Task: estimate the HISS result for a Mg_Sc center (next to 9 Ag and 1 Au) in tetragonal Sc2AuAg3 in P4mm (1 of 8 replaced).
Answer: average DOS within approximately ±0.4 eV of the Fermi level 0.337 states/eV per atom

Task: estimate the MS0 result for a two-dimensional crystal of monoclinic HfSeTe in C2/m (2-layer-thick film).
Answer: EA 4.9 eV